Relaxed structures from a DFT study of atomic Cl adsorbed on Si-terminated tetragonal MoSi2(112) precovered with 4.0 PF3 per nm²

They can include metastable forms and reference structures, such as a clean host or a free molecule. Learned potentials proposed many of the starting structures, and made any amorphous part.

A slab (ClF15Mo24P5Si60), relaxed in rev-vdW-DF2 with the first 48 atoms held:
105
Lattice="12.8556 0 0 -3.222 9.6417 0 0 0 25" pbc="T T F"
Si 3.178 3.18 6
Si 9.606 3.18 6
Si -0.039 6.394 6
Si 6.389 6.394 6
Si 3.172 9.608 6
Si 9.6 9.608 6
Si 5.609 2.397 6.673
Si 12.036 2.397 6.673
Si 2.392 5.611 6.673
Si 8.82 5.611 6.673
Si -0.825 8.825 6.673
Si 5.603 8.825 6.673
Mo 1.581 1.583 7.321
Mo 8.009 1.583 7.321
Mo 4.793 4.797 7.321
Mo 11.22 4.797 7.321
Mo 1.576 8.011 7.321
Mo 8.004 8.011 7.321
Si 3.982 0.769 7.968
Si 10.41 0.769 7.968
Si 0.765 3.983 7.968
Si 7.193 3.983 7.968
Si 3.977 7.197 7.968
Si 10.404 7.197 7.968
Si 3.196 3.199 8.641
Si 9.624 3.199 8.641
Si -0.02 6.413 8.641
Si 6.407 6.413 8.641
Si 3.191 9.627 8.641
Si 9.619 9.627 8.641
Mo 5.597 2.385 9.289
Mo 12.024 2.385 9.289
Mo 2.38 5.599 9.289
Mo 8.808 5.599 9.289
Mo -0.836 8.813 9.289
Mo 5.591 8.813 9.289
Si 1.57 1.571 9.937
Si 7.997 1.571 9.937
Si 4.781 4.785 9.937
Si 11.209 4.785 9.937
Si 1.564 7.999 9.937
Si 7.992 7.999 9.937
Si 4 0.787 10.609
Si 10.428 0.787 10.609
Si 0.784 4.001 10.609
Si 7.212 4.001 10.609
Si 3.995 7.215 10.609
Si 10.423 7.215 10.609
Mo 3.219 3.155 11.303
Mo 6.407 6.368 11.294
Mo 9.616 9.579 11.278
Mo 9.589 3.22 11.37
Mo -0.057 6.439 11.362
Mo 3.159 9.639 11.359
Si 5.556 2.448 11.787
Si 2.404 5.571 11.837
Si 8.758 5.682 11.783
Si -0.901 8.907 11.787
Si 5.626 8.788 11.873
Si 12.063 2.332 11.974
Si -1.469 4.712 12.537
Si 1.723 7.934 12.542
Si 8.153 1.508 12.556
Si 4.828 4.769 12.693
Si 8.018 7.976 12.736
Si 1.562 1.554 12.777
Mo 10.458 0.719 13.124
Mo 0.861 3.97 13.126
Mo 4.042 7.17 13.141
Mo 4.023 0.796 13.343
Mo 7.228 4.02 13.344
Mo 10.422 7.249 13.333
Si 6.384 6.384 13.848
Si 3.157 3.135 13.866
Si 9.549 9.623 13.859
Si 6.215 1.879 13.998
Si 9.451 5.057 13.959
Si -0.22 8.271 13.96
Si 3.213 9.271 14.037
Si 9.652 2.801 14.1
Si -0.036 6.015 14.103
Si 2.734 5.416 14.361
Si 6.014 8.64 14.532
Si -0.326 2.225 14.707
P 3.808 0.841 15.686
P 7.01 4.108 15.687
P 10.197 7.326 15.676
F 2.427 1.19 16.374
F 5.609 4.451 16.352
F 8.813 7.673 16.352
F -1.783 8.329 16.545
F 4.69 1.836 16.56
F 7.336 2.837 16.585
F 7.861 5.125 16.554
F 10.539 6.048 16.562
Cl 5.765 8.685 16.622
F 0.925 9.196 16.565
P 2.487 5.214 16.75
F 10.34 2.667 17.309
F 1.153 5.793 17.332
F 3.52 6.096 17.52
F 2.59 3.877 17.556
P 11.536 1.679 17.721
F -0.262 2.805 18.145
F 11.005 1.374 19.201

A slab (ClF15Mo24P5Si60), relaxed in rev-vdW-DF2 with the first 48 atoms held:
105
Lattice="12.8556 0 0 -3.222 9.6417 0 0 0 25" pbc="T T F"
Si 3.178 3.18 6
Si 9.606 3.18 6
Si -0.039 6.394 6
Si 6.389 6.394 6
Si 3.172 9.608 6
Si 9.6 9.608 6
Si 5.609 2.397 6.673
Si 12.036 2.397 6.673
Si 2.392 5.611 6.673
Si 8.82 5.611 6.673
Si -0.825 8.825 6.673
Si 5.603 8.825 6.673
Mo 1.581 1.583 7.321
Mo 8.009 1.583 7.321
Mo 4.793 4.797 7.321
Mo 11.22 4.797 7.321
Mo 1.576 8.011 7.321
Mo 8.004 8.011 7.321
Si 3.982 0.769 7.968
Si 10.41 0.769 7.968
Si 0.765 3.983 7.968
Si 7.193 3.983 7.968
Si 3.977 7.197 7.968
Si 10.404 7.197 7.968
Si 3.196 3.199 8.641
Si 9.624 3.199 8.641
Si -0.02 6.413 8.641
Si 6.407 6.413 8.641
Si 3.191 9.627 8.641
Si 9.619 9.627 8.641
Mo 5.597 2.385 9.289
Mo 12.024 2.385 9.289
Mo 2.38 5.599 9.289
Mo 8.808 5.599 9.289
Mo -0.836 8.813 9.289
Mo 5.591 8.813 9.289
Si 1.57 1.571 9.937
Si 7.997 1.571 9.937
Si 4.781 4.785 9.937
Si 11.209 4.785 9.937
Si 1.564 7.999 9.937
Si 7.992 7.999 9.937
Si 4 0.787 10.609
Si 10.428 0.787 10.609
Si 0.784 4.001 10.609
Si 7.212 4.001 10.609
Si 3.995 7.215 10.609
Si 10.423 7.215 10.609
Mo 3.203 3.156 11.307
Mo 9.591 3.196 11.289
Mo -0.008 6.405 11.284
Mo 6.413 6.369 11.296
Mo 9.61 9.623 11.261
Mo 6.39 0.005 11.358
Si 5.553 2.457 11.806
Si -0.914 8.884 11.802
Si -0.798 2.384 11.851
Si 2.374 5.571 11.856
Si 8.814 5.618 11.884
Si 5.631 8.798 11.888
Si 1.725 7.915 12.524
Si 8.178 1.542 12.6
Si 11.251 4.774 12.59
Si 1.581 1.54 12.73
Si 4.823 4.773 12.727
Si 8.041 7.985 12.702
Mo 10.48 0.772 13.146
Mo 4.034 7.172 13.149
Mo 10.434 7.193 13.097
Mo 0.802 3.974 13.182
Mo 4.006 0.778 13.331
Mo 7.272 4.077 13.378
Si 6.392 6.432 13.837
Si 3.157 3.134 13.871
Si 9.732 3.075 13.876
Si -0.19 8.055 13.881
Si 9.628 9.434 13.903
Si 6.219 1.913 14.014
Si 3.196 9.289 14.015
Si -0.445 2.104 14.359
Si 2.659 5.431 14.365
Si 9.406 5.418 14.477
Si -0.426 5.809 14.462
Si 6.009 8.688 14.532
P 3.73 0.621 15.66
P 6.903 4.205 15.711
F 2.309 0.859 16.335
F 5.416 4.063 16.264
P 10.905 5.347 16.366
F 0.854 8.931 16.469
F 4.539 1.58 16.634
F 7.247 5.464 16.615
Cl 5.778 8.685 16.627
F 7.554 3.11 16.654
P 12.158 1.53 16.847
P 2.645 5.337 16.773
F -1.824 6.777 17.048
F 8.995 9.627 17.123
F -0.766 4.519 17.15
F 9.841 4.772 17.443
F 1.519 6.236 17.383
F 10.769 1.867 17.487
F 3.883 5.977 17.476
F 2.462 4.031 17.622
F 0.264 2.028 17.982

A slab (ClF15Mo24P5Si60), relaxed in rev-vdW-DF2 with the first 48 atoms held:
105
Lattice="12.8556 0 0 -3.222 9.6417 0 0 0 25" pbc="T T F"
Si 3.178 3.18 6
Si 9.606 3.18 6
Si -0.039 6.394 6
Si 6.389 6.394 6
Si 3.172 9.608 6
Si 9.6 9.608 6
Si 5.609 2.397 6.673
Si 12.036 2.397 6.673
Si 2.392 5.611 6.673
Si 8.82 5.611 6.673
Si -0.825 8.825 6.673
Si 5.603 8.825 6.673
Mo 1.581 1.583 7.321
Mo 8.009 1.583 7.321
Mo 4.793 4.797 7.321
Mo 11.22 4.797 7.321
Mo 1.576 8.011 7.321
Mo 8.004 8.011 7.321
Si 3.982 0.769 7.968
Si 10.41 0.769 7.968
Si 0.765 3.983 7.968
Si 7.193 3.983 7.968
Si 3.977 7.197 7.968
Si 10.404 7.197 7.968
Si 3.196 3.199 8.641
Si 9.624 3.199 8.641
Si -0.02 6.413 8.641
Si 6.407 6.413 8.641
Si 3.191 9.627 8.641
Si 9.619 9.627 8.641
Mo 5.597 2.385 9.289
Mo 12.024 2.385 9.289
Mo 2.38 5.599 9.289
Mo 8.808 5.599 9.289
Mo -0.836 8.813 9.289
Mo 5.591 8.813 9.289
Si 1.57 1.571 9.937
Si 7.997 1.571 9.937
Si 4.781 4.785 9.937
Si 11.209 4.785 9.937
Si 1.564 7.999 9.937
Si 7.992 7.999 9.937
Si 4 0.787 10.609
Si 10.428 0.787 10.609
Si 0.784 4.001 10.609
Si 7.212 4.001 10.609
Si 3.995 7.215 10.609
Si 10.423 7.215 10.609
Mo 3.202 3.153 11.264
Mo 6.416 6.369 11.281
Mo 9.618 9.58 11.27
Mo 6.38 0.007 11.355
Mo 9.592 3.222 11.363
Mo -0.052 6.437 11.359
Si 5.54 2.473 11.787
Si 8.758 5.68 11.783
Si -0.898 8.908 11.786
Si 2.421 5.554 11.931
Si 5.624 8.784 11.871
Si 12.066 2.343 11.955
Si 8.159 1.505 12.548
Si -1.468 4.72 12.546
Si 1.737 7.93 12.539
Si 8.016 7.973 12.739
Si 1.571 1.552 12.768
Si 4.792 4.769 12.76
Mo 10.467 0.727 13.119
Mo 0.853 3.96 13.12
Mo 4.064 7.181 13.126
Mo 4.007 0.808 13.323
Mo 7.229 4.011 13.333
Mo 10.427 7.246 13.324
Si 3.174 3.181 13.824
Si 6.389 6.38 13.834
Si 9.56 9.612 13.846
Si 6.215 1.853 13.969
Si 9.443 5.06 13.958
Si -0.211 8.269 13.954
Si 9.634 2.804 14.09
Si -0.017 6.013 14.118
Si 3.185 9.242 14.077
Si 2.768 5.439 14.549
Si 6.012 8.643 14.509
Si -0.356 2.226 14.633
P 3.754 0.912 15.668
P 6.982 4.111 15.682
P 10.203 7.325 15.674
F 2.359 1.259 16.326
F 5.594 4.5 16.331
F 8.813 7.667 16.337
F 4.611 1.936 16.528
F 7.871 5.103 16.541
F -1.786 8.336 16.537
F 7.273 2.831 16.575
F 10.542 6.048 16.556
Cl 5.759 8.682 16.592
F 0.873 9.288 16.566
F 10.324 2.568 17.294
F 0.795 5.853 17.367
P 11.511 1.535 17.607
P 2.131 5.012 17.638
F 3.115 6.242 17.882
F -0.283 2.599 18.15
F 10.972 1.063 19.032
F 1.848 4.689 19.173

A slab (ClF15Mo24P5Si60), relaxed in rev-vdW-DF2 with the first 48 atoms held:
105
Lattice="12.8556 0 0 -3.222 9.6417 0 0 0 25" pbc="T T F"
Si 3.178 3.18 6
Si 9.606 3.18 6
Si -0.039 6.394 6
Si 6.389 6.394 6
Si 3.172 9.608 6
Si 9.6 9.608 6
Si 5.609 2.397 6.673
Si 12.036 2.397 6.673
Si 2.392 5.611 6.673
Si 8.82 5.611 6.673
Si -0.825 8.825 6.673
Si 5.603 8.825 6.673
Mo 1.581 1.583 7.321
Mo 8.009 1.583 7.321
Mo 4.793 4.797 7.321
Mo 11.22 4.797 7.321
Mo 1.576 8.011 7.321
Mo 8.004 8.011 7.321
Si 3.982 0.769 7.968
Si 10.41 0.769 7.968
Si 0.765 3.983 7.968
Si 7.193 3.983 7.968
Si 3.977 7.197 7.968
Si 10.404 7.197 7.968
Si 3.196 3.199 8.641
Si 9.624 3.199 8.641
Si -0.02 6.413 8.641
Si 6.407 6.413 8.641
Si 3.191 9.627 8.641
Si 9.619 9.627 8.641
Mo 5.597 2.385 9.289
Mo 12.024 2.385 9.289
Mo 2.38 5.599 9.289
Mo 8.808 5.599 9.289
Mo -0.836 8.813 9.289
Mo 5.591 8.813 9.289
Si 1.57 1.571 9.937
Si 7.997 1.571 9.937
Si 4.781 4.785 9.937
Si 11.209 4.785 9.937
Si 1.564 7.999 9.937
Si 7.992 7.999 9.937
Si 4 0.787 10.609
Si 10.428 0.787 10.609
Si 0.784 4.001 10.609
Si 7.212 4.001 10.609
Si 3.995 7.215 10.609
Si 10.423 7.215 10.609
Mo 3.196 3.183 11.275
Mo 9.614 3.206 11.29
Mo -0.057 6.407 11.314
Mo 6.406 6.4 11.26
Mo 3.174 9.607 11.261
Mo 9.636 9.593 11.309
Si 5.61 2.397 11.848
Si 12.045 2.388 11.828
Si 2.398 5.605 11.833
Si 8.772 5.638 11.815
Si -0.836 8.849 11.866
Si 5.605 8.817 11.851
Si 1.649 7.986 12.633
Si 8.005 1.533 12.702
Si 1.628 1.572 12.694
Si -1.59 4.764 12.669
Si 4.812 4.785 12.693
Si 7.98 7.986 12.76
Mo 10.436 0.777 13.132
Mo 4.019 7.211 13.148
Mo 4.06 0.815 13.167
Mo 0.818 4.001 13.177
Mo 7.21 4.001 13.157
Mo -2.405 7.273 13.386
Si 9.64 2.996 13.911
Si 3.204 3.095 13.877
Si 0.026 6.256 13.914
Si 6.408 6.353 13.86
Si 3.248 9.527 13.863
Si 9.549 9.631 13.866
Si 9.12 5.257 14.172
Si 5.922 2.227 14.333
Si -0.62 2.295 14.343
Si 2.721 5.411 14.339
Si -0.222 8.586 14.289
Si 5.859 8.7 14.466
P 10.182 7.357 15.731
F 8.747 7.354 16.403
P 3.244 4.979 16.61
F -2.027 6.222 16.646
F -2.122 8.575 16.623
Cl 5.752 8.703 16.584
P -0.558 2.02 16.682
F 4.727 5.379 16.902
F 8.845 2.632 17.016
F 2.464 8.798 17.019
F 0.902 1.896 17.237
F 3.186 3.588 17.344
P 7.391 2.044 17.362
P 0.911 8.692 17.368
F 3.841 0.612 17.497
F 11.593 0.884 17.494
F -1.035 3.28 17.483
F 2.516 5.855 17.703
F 6.739 3.416 17.849
F 7.746 1.472 18.806
F 1.069 8.394 18.925

A slab (ClF15Mo24P5Si60), relaxed in rev-vdW-DF2 with the first 48 atoms held:
105
Lattice="12.8556 0 0 -3.222 9.6417 0 0 0 25" pbc="T T F"
Si 3.178 3.18 6
Si 9.606 3.18 6
Si -0.039 6.394 6
Si 6.389 6.394 6
Si 3.172 9.608 6
Si 9.6 9.608 6
Si 5.609 2.397 6.673
Si 12.036 2.397 6.673
Si 2.392 5.611 6.673
Si 8.82 5.611 6.673
Si -0.825 8.825 6.673
Si 5.603 8.825 6.673
Mo 1.581 1.583 7.321
Mo 8.009 1.583 7.321
Mo 4.793 4.797 7.321
Mo 11.22 4.797 7.321
Mo 1.576 8.011 7.321
Mo 8.004 8.011 7.321
Si 3.982 0.769 7.968
Si 10.41 0.769 7.968
Si 0.765 3.983 7.968
Si 7.193 3.983 7.968
Si 3.977 7.197 7.968
Si 10.404 7.197 7.968
Si 3.196 3.199 8.641
Si 9.624 3.199 8.641
Si -0.02 6.413 8.641
Si 6.407 6.413 8.641
Si 3.191 9.627 8.641
Si 9.619 9.627 8.641
Mo 5.597 2.385 9.289
Mo 12.024 2.385 9.289
Mo 2.38 5.599 9.289
Mo 8.808 5.599 9.289
Mo -0.836 8.813 9.289
Mo 5.591 8.813 9.289
Si 1.57 1.571 9.937
Si 7.997 1.571 9.937
Si 4.781 4.785 9.937
Si 11.209 4.785 9.937
Si 1.564 7.999 9.937
Si 7.992 7.999 9.937
Si 4 0.787 10.609
Si 10.428 0.787 10.609
Si 0.784 4.001 10.609
Si 7.212 4.001 10.609
Si 3.995 7.215 10.609
Si 10.423 7.215 10.609
Mo 3.207 3.154 11.304
Mo 9.611 3.222 11.342
Mo -0.043 6.428 11.349
Mo 6.394 6.383 11.286
Mo 9.621 9.576 11.294
Mo 6.388 0.013 11.373
Si 5.563 2.468 11.78
Si 2.407 5.588 11.835
Si 8.749 5.674 11.847
Si -0.899 8.862 11.79
Si 12.04 2.346 11.92
Si 5.613 8.82 11.882
Si -1.472 4.711 12.503
Si 8.222 1.593 12.649
Si 1.706 7.952 12.558
Si 1.594 1.544 12.692
Si 4.809 4.786 12.672
Si 8.017 7.973 12.775
Mo 0.859 3.961 13.126
Mo 4.028 7.178 13.142
Mo 10.49 0.73 13.166
Mo 4.015 0.797 13.349
Mo 7.152 4.049 13.28
Mo 10.42 7.161 13.328
Si 6.367 6.397 13.835
Si 3.138 3.125 13.873
Si 9.515 4.551 13.899
Si 9.619 9.577 13.874
Si 6.226 1.88 13.974
Si -0.04 6.041 14.036
Si -0.266 8.295 13.989
Si 3.218 9.279 14.035
Si 2.753 5.405 14.355
Si -0.42 2.232 14.469
Si 6.007 8.642 14.528
Si 9.982 2.395 14.918
P 6.938 4.18 15.611
P 3.806 0.829 15.696
P 10.149 7.146 15.671
F 5.516 4.462 16.271
F 2.4 1.09 16.375
F 8.822 7.634 16.374
F 7.294 2.924 16.538
F 7.727 5.226 16.499
F -1.722 8.059 16.537
F 4.622 1.865 16.584
F 10.391 5.84 16.55
Cl 5.768 8.655 16.622
F 0.984 9.195 16.566
P 2.404 5.236 16.711
P 11.123 2.326 16.866
F 1.132 5.98 17.247
F 11.914 1.048 17.344
F -0.83 3.521 17.378
F 2.268 3.87 17.465
F 3.496 5.938 17.578
F 10.121 2.375 18.097

A slab (F15Mo24P5Si60), relaxed in rev-vdW-DF2 with the first 48 atoms held:
104
Lattice="12.8556 0 0 -3.222 9.6417 0 0 0 25" pbc="T T F"
Si 3.178 3.18 6
Si 9.606 3.18 6
Si -0.039 6.394 6
Si 6.389 6.394 6
Si 3.172 9.608 6
Si 9.6 9.608 6
Si 5.609 2.397 6.673
Si 12.036 2.397 6.673
Si 2.392 5.611 6.673
Si 8.82 5.611 6.673
Si -0.825 8.825 6.673
Si 5.603 8.825 6.673
Mo 1.581 1.583 7.321
Mo 8.009 1.583 7.321
Mo 4.793 4.797 7.321
Mo 11.22 4.797 7.321
Mo 1.576 8.011 7.321
Mo 8.004 8.011 7.321
Si 3.982 0.769 7.968
Si 10.41 0.769 7.968
Si 0.765 3.983 7.968
Si 7.193 3.983 7.968
Si 3.977 7.197 7.968
Si 10.404 7.197 7.968
Si 3.196 3.199 8.641
Si 9.624 3.199 8.641
Si -0.02 6.413 8.641
Si 6.407 6.413 8.641
Si 3.191 9.627 8.641
Si 9.619 9.627 8.641
Mo 5.597 2.385 9.289
Mo 12.024 2.385 9.289
Mo 2.38 5.599 9.289
Mo 8.808 5.599 9.289
Mo -0.836 8.813 9.289
Mo 5.591 8.813 9.289
Si 1.57 1.571 9.937
Si 7.997 1.571 9.937
Si 4.781 4.785 9.937
Si 11.209 4.785 9.937
Si 1.564 7.999 9.937
Si 7.992 7.999 9.937
Si 4 0.787 10.609
Si 10.428 0.787 10.609
Si 0.784 4.001 10.609
Si 7.212 4.001 10.609
Si 3.995 7.215 10.609
Si 10.423 7.215 10.609
Mo 3.208 3.153 11.297
Mo 9.606 3.234 11.335
Mo -0.046 6.43 11.345
Mo 6.389 6.379 11.262
Mo 9.629 9.572 11.283
Mo 6.39 0.017 11.374
Si 5.562 2.468 11.777
Si 2.404 5.591 11.832
Si 8.732 5.696 11.841
Si -0.896 8.864 11.788
Si 12.039 2.34 11.912
Si 5.622 8.798 11.996
Si -1.465 4.709 12.491
Si 8.235 1.593 12.644
Si 1.713 7.963 12.572
Si 1.592 1.538 12.704
Si 4.809 4.782 12.662
Si 7.988 7.988 12.808
Mo 0.858 3.957 13.12
Mo 4.012 7.154 13.122
Mo 10.513 0.76 13.154
Mo 4.019 0.791 13.346
Mo 7.146 4.057 13.275
Mo 10.421 7.147 13.332
Si 6.33 6.43 13.835
Si 3.14 3.117 13.867
Si 9.502 4.62 13.886
Si 9.637 9.579 13.857
Si 6.231 1.87 13.958
Si -0.036 6.037 14.025
Si -0.263 8.29 13.982
Si 3.283 9.271 14.057
Si 2.748 5.389 14.349
Si -0.447 2.233 14.455
Si 6.122 8.637 14.781
Si 9.914 2.461 14.855
P 6.917 4.196 15.602
P 3.816 0.825 15.691
P 10.146 7.167 15.673
F 5.495 4.483 16.263
F 2.412 1.098 16.37
F 8.821 7.663 16.379
F 7.265 2.943 16.537
F 7.712 5.242 16.489
F -1.72 8.078 16.535
F 4.638 1.857 16.579
F 10.381 5.862 16.558
F 0.984 9.189 16.564
P 2.424 5.25 16.702
P 11.113 2.473 16.799
F 1.136 5.963 17.242
F 11.727 1.124 17.343
F -0.706 3.564 17.308
F 2.357 3.903 17.497
F 3.503 6.019 17.528
F 10.107 2.704 18.013
